Computed values

optB88-vdW run on antifluorite Mg2Si, +0.8% axial strain in the [111] direction finished: total energy per atom referenced to zero strain = 0.450 meV/atom, applied uniaxial stress (σ > 0 for tension) = 0.852 GPa
DFT (PBEsol) run on Ru2CuNiAl4 (No. 99) finished: c33 = 205.7 GPa, c44 = 109.9 GPa, Voigt-Reuss-Hill Poisson ratio ν_VRH = 0.325, polycrystalline longitudinal sound velocity = 6.241 km s⁻¹, transverse elastic wave velocity in the polycrystal = 3.181 km s⁻¹, Debye characteristic temperature from elastic data = 453.7 K